{"formula": "Ge2SiSn2", "sg": "R3m, no. 160", "xc": "r²SCAN", "average DOS within approximately ±0.2 eV of the Fermi level [states/eV per atom]": 0.073}
{"formula": "Se6SnVZr", "sg": "P3m1, no. 156", "xc": "r2SCAN+rVV10", "average DOS within approximately ±0.2 eV of the Fermi level [states/eV per atom]": 0.291, "spin polarization around the Fermi energy [%]": 72.42, "largest atomic spin magnetic moment [μ_B]": 1.555}
{"formula": "Cr4Fe", "sg": "I4/m, no. 87", "xc": "GGA-PBEsol", "average DOS within approximately ±0.2 eV of the Fermi level [states/eV per atom]": 1.153, "spin polarization around the Fermi energy [%]": 26.64, "largest atomic spin magnetic moment [μ_B]": 1.377}
{"formula": "S2Se2TiV", "sg": "P-3m1, no. 164", "case": "on the lattice of HfVS2Se2", "xc": "rVV10", "average DOS within approximately ±0.2 eV of the Fermi level [states/eV per atom]": 0.486, "spin polarization around the Fermi energy [%]": 49.78, "largest atomic spin magnetic moment [μ_B]": 1.160, "magnetocrystalline anisotropy energy per unit volume (positive values favor an easy axis) [MJ/m³]": -0.453, "local orbital moment on the most magnetic species [μ_B]": -0.015}
{"formula": "FeP2SrV", "sg": "I-4m2, no. 119", "xc": "GGA-PBEsol", "average DOS within approximately ±0.2 eV of the Fermi level [states/eV per atom]": 0.866, "spin polarization around the Fermi energy [%]": -2.50, "isotropic shear modulus μ (Hill approximation) [GPa]": 32.14, "Hill Young's modulus EH [GPa]": 84.72, "second-order elastic constant C11 [GPa]": 108.5, "second-order elastic constant C12 [GPa]": 76.02}
{"formula": "CaMgCo2Si2", "sg": "P-3m1", "case": "at 6 GPa", "xc": "SCAN+rVV10", "remark": "doubtful: the average over energy may be far from the value at the Fermi level itself, and can even change the other way", "average DOS within approximately ±0.2 eV of the Fermi level [states/eV per atom]": 0.305, "spin polarization around the Fermi energy [%]": 29.66}
{"formula": "CoNiSb4V2", "sg": "P-3m1, no. 164", "case": "-0.75% biaxial strain in the (0001) plane", "xc": "GGA-PBEsol", "average DOS within approximately ±0.2 eV of the Fermi level [states/eV per atom]": 0.742, "energy relative to the unstrained structure [meV/atom]": 0.876, "avg. in-plane stress (+ = tension) [GPa]": -1.096}
{"formula": "GaMn4", "sg": "I4/m, no. 87", "xc": "GGA-PBEsol", "average DOS within approximately ±0.2 eV of the Fermi level [states/eV per atom]": 1.354}
{"formula": "CoRu4", "sg": "Immm, no. 71", "xc": "MS-B86bl", "average DOS within approximately ±0.2 eV of the Fermi level [states/eV per atom]": 1.051}
{"formula": "KAuF4 (potassium tetrafluoroaurate)", "sg": "P4/mmm, no. 123", "xc": "HSE03", "average DOS within approximately ±0.2 eV of the Fermi level [states/eV per atom]": 0.104}
{"formula": "AgCuAu2Sn2", "sg": "Immm", "case": "+2% uniaxial strain along [100], other dimensions held", "xc": "AM05", "average DOS within approximately ±0.2 eV of the Fermi level [states/eV per atom]": 0.349, "energy relative to the unstrained structure [meV/atom]": 2.887, "σ (uniaxial, tension positive) [GPa]": 2.188}
{"formula": "AlCuTi2", "sg": "P2_1/m, no. 11", "case": "+2.4% uniaxial strain along [100], other dimensions held", "xc": "vdW-DF", "average DOS within approximately ±0.2 eV of the Fermi level [states/eV per atom]": 0.786}
{"formula": "InPd5Sc4", "sg": "P4/mmm, no. 123", "xc": "LDA (VWN)", "average DOS within approximately ±0.2 eV of the Fermi level [states/eV per atom]": 0.647}
{"formula": "C5Nb2Si2Ti", "sg": "P3m1, no. 156", "case": "on the lattice of ZrNb2Si2C5", "xc": "r²SCAN", "average DOS within approximately ±0.2 eV of the Fermi level [states/eV per atom]": 0.363}
{"formula": "NiAs-type niobium monosulfide", "case": "at 5 GPa", "xc": "MS2", "average DOS within approximately ±0.2 eV of the Fermi level [states/eV per atom]": 0.655, "mean Fermi velocity ⟨vF⟩ [10⁵ m/s]": 5.488}
{"formula": "KLiHgAs", "sg": "R3m", "xc": "mBEEF", "average DOS within approximately ±0.2 eV of the Fermi level [states/eV per atom]": 0.612, "mean Fermi velocity ⟨vF⟩ [10⁵ m/s]": 2.973}
{"formula": "MoIr3", "sg": "P63/mmc", "case": "+1.5% uniaxial strain along [1-100]", "xc": "GGA-PBEsol", "average DOS within approximately ±0.2 eV of the Fermi level [states/eV per atom]": 0.594, "energy relative to the unstrained structure [meV/atom]": 5.197, "σ (uniaxial, tension positive) [GPa]": 7.939}
{"formula": "Au3PbSr", "sg": "P4/nmm, no. 129", "xc": "PBEsol+D3(BJ)", "average DOS within approximately ±0.2 eV of the Fermi level [states/eV per atom]": 0.419}
{"formula": "Ag2Ba2GaPbZn4", "sg": "C2, no. 5", "case": "-0.8% uniaxial strain along [010]", "xc": "r²SCAN", "average DOS within approximately ±0.2 eV of the Fermi level [states/eV per atom]": 0.424, "energy relative to the unstrained structure [meV/atom]": 0.090, "σ (uniaxial, tension positive) [GPa]": -0.332}
{"formula": "NaCl-type cerium nitride", "case": "+1% biaxial strain in the (111) plane, other dimensions held", "xc": "PBEsol+D3(BJ)+SOC", "average DOS within approximately ±0.2 eV of the Fermi level [states/eV per atom]": 1.762, "mean Fermi velocity ⟨vF⟩ [10⁵ m/s]": 1.606}
{"formula": "HfNZr2", "sg": "Cmmm, no. 65", "xc": "mBEEF", "average DOS within approximately ±0.2 eV of the Fermi level [states/eV per atom]": 0.471, "mean Fermi velocity ⟨vF⟩ [10⁵ m/s]": 4.154}
{"formula": "Fe3Ni7", "sg": "C2/m", "case": "+1.5% biaxial strain in the (001) plane", "xc": "HSE", "average DOS within approximately ±0.2 eV of the Fermi level [states/eV per atom]": 0.198, "spin polarization around the Fermi energy [%]": 8.32, "largest atomic spin magnetic moment [μ_B]": 3.499}
{"formula": "Ta2Nb3Pd", "sg": "Cmmm", "xc": "GGA-PBEsol", "average DOS within approximately ±0.2 eV of the Fermi level [states/eV per atom]": 0.894, "isotropic shear modulus μ (Hill approximation) [GPa]": 66.76, "Hill Young's modulus EH [GPa]": 180.3, "Poisson's ratio (Voigt–Reuss–Hill average)": 0.350, "longitudinal wave velocity of the polycrystalline aggregate [km s⁻¹]": 4.885, "transverse acoustic velocity vT in polycrystalline form [km s⁻¹]": 2.346}
{"formula": "Ge3S5Te", "sg": "P3m1, no. 156", "case": "on the lattice of Hf3S5Te", "xc": "rev-vdW-DF2", "average DOS within approximately ±0.2 eV of the Fermi level [states/eV per atom]": 0.380}
{"formula": "MoNb2Ru", "sg": "P4/mmm, no. 123", "xc": "GGA-PBEsol", "average DOS within approximately ±0.2 eV of the Fermi level [states/eV per atom]": 0.488, "isotropic shear modulus μ (Hill approximation) [GPa]": 98.59, "Hill Young's modulus EH [GPa]": 260.9, "second-order elastic constant C11 [GPa]": 419.2, "second-order elastic constant C12 [GPa]": 170.2, "second-order elastic constant C13 [GPa]": 150.4}
{"formula": "Fe3Ir2Ni5", "sg": "P3m1, no. 156", "case": "+3% uniaxial strain along [0001]", "xc": "GGA-PBEsol", "average DOS within approximately ±0.2 eV of the Fermi level [states/eV per atom]": 1.326, "spin polarization around the Fermi energy [%]": -23.39, "largest atomic spin magnetic moment [μ_B]": 2.567, "energy relative to the unstrained structure [meV/atom]": 8.931, "σ (uniaxial, tension positive) [GPa]": 8.263}
{"formula": "Ag3Au2Y3", "sg": "P-62m, no. 189", "case": "+3% uniaxial strain along [11-20], other dimensions held", "xc": "GGA-PBEsol", "average DOS within approximately ±0.2 eV of the Fermi level [states/eV per atom]": 0.604, "energy relative to the unstrained structure [meV/atom]": 7.471, "σ (uniaxial, tension positive) [GPa]": 3.616}
{"formula": "Co7Ir", "sg": "P4/mmm, no. 123", "xc": "HSE12", "remark": "doubtful: the cell isn't fully relaxed", "average DOS within approximately ±0.2 eV of the Fermi level [states/eV per atom]": 0.240, "spin polarization around the Fermi energy [%]": -18.49, "largest atomic spin magnetic moment [μ_B]": 2.360}
{"formula": "C40 TiSi2", "sg": "P6222", "case": "+1.5% uniaxial strain along [1-100]", "xc": "v2-sregTM", "average DOS within approximately ±0.2 eV of the Fermi level [states/eV per atom]": 0.396}
{"formula": "CGe7", "sg": "P-43m, no. 215", "case": "+1.6% biaxial strain in the (111) plane, other dimensions held", "xc": "r²SCAN", "average DOS within approximately ±0.2 eV of the Fermi level [states/eV per atom]": 0.074, "energy relative to the unstrained structure [meV/atom]": 6.110, "avg. in-plane stress (+ = tension) [GPa]": 3.193}
{"formula": "AlN4NbTi2", "sg": "R3m, no. 160", "xc": "TPSS", "average DOS within approximately ±0.2 eV of the Fermi level [states/eV per atom]": 0.288}
{"formula": "F2OPu2S", "sg": "P-4m2, no. 115", "xc": "GGA-PBEsol", "remark": "doubtful", "average DOS within approximately ±0.2 eV of the Fermi level [states/eV per atom]": 1.771, "spin polarization around the Fermi energy [%]": 100}